ReHf (space group Pm-3m, #221); DFT (r2SCAN); formation energy -0.3 eV/atom